Formula  System  Theory  Remark  Result
hydroxylated (101) face of α-cristobalite SiO2 with 4.9 OH nm⁻² present as single silanols  band of the O-H stretch of hydrogen-bonded OH bonded to Si (2 modes per cell) at the reacting site before the step Hf-O-H* + SiH(NMe2)3 → Hf-O-SiH(NMe2)2* + HNMe2 (earlier: HfCl4 binds at O-H and loses Cl as HCl, then H2O replaces the grafted group's Cl with OH, releasing HCl (three times)), 1.6 nm² cell  rev-vdW-DF2  such values missed their lab check in r2SCAN+rVV10  intensity-weighted band center in the harmonic approximation 3206 cm^-1
hydroxylated monoclinic HfO2(-111) with terminal and bridging OH densities of 2.3 and 2.3 nm⁻² respectively  band of the wag of CH2 bonded to two C (mixed with the bend of CH bonded to two C and Ru; C-C stretch of CH bonded to two C and Ru; one mode per cell) at the reacting site after the step O-H* + Ru(EtCp)(dmpd) → O-Ru(EtCp)* + Hdmpd (dmpd = 2,4-dimethylpentadienyl), 1.3 nm² cell  rev-vdW-DF2  such values missed their lab check in r2SCAN+rVV10; the product may have lower forms  vibrational frequency in the harmonic approximation 1303 cm^-1